Calculated properties

Q: What does DFT-r2SCAN give for the (1 3 0) LaBiAl₂O₆ surface (Imm2, No. 44) (top layer a half-occupied layer of LaO, then O)?
A: The surface energy σ is 1.3 J/m2.

Task: estimate the r2SCAN with HSE06 band edges result for a Si monovacancy in SrY₂Si₃O₁₀ (P1̄, No. 2) (Wyckoff position 2i (0.17, 0.23, 0.04)) (remark: further charges may be stable).
Answer: charge-state transition level (0/2-) referenced to the VBM 2.63 eV, charge-state transition level (0/2-) under the CBM 4.18 eV, charge-state transition level (2-/4-) referenced to the VBM 3.64 eV and charge-state transition level (2-/4-) under the CBM 3.17 eV